Simulation summary

Co₄Cu intermetallic (R-3m, no. 166) by PBEsol+DMFT -> largest paramagnetic-state d-shell local moment at long times 0.710 Bohr magnetons, max. d-shell μ_inst 1.587 Bohr magnetons, quasi-particle mass in units of the bare band mass 2.086